{"formula": "TmH3 (thulium trihydride)", "sg": "P6_3/mmc, No. 194", "case": "(10-11) surface, film thickness 8.3 Å", "xc": "PBEsol", "film thickness t from the outermost nuclear positions [Å]": 7.048, "shortest interatomic distance d_min [Å]": 1.976}